## tetragonal LaPd2As2(100) (No. 139), 10.6 Å film
RPBE results
E_vac − EF: 3.70 eV